DFT results

With rev-vdW-DF2, we obtain for one Ti atom in Ru(10-11) (substitutional site, top surface layer) a height of Ti above the clean surface's top atoms of 0.16 Å, a displacement of Ti from the lattice site of 0.22 Å, a distance from Ti to the nearest Ru of 2.58 Å, a Bader charge of Ti of 1.20 e and a largest displacement of a host atom of 0.04 Å.